{"formula": "rhombohedral NiPtF6", "sg": "R-3", "xc": "SCAN", "largest atomic spin magnetic moment [Bohr magnetons]": 1.733}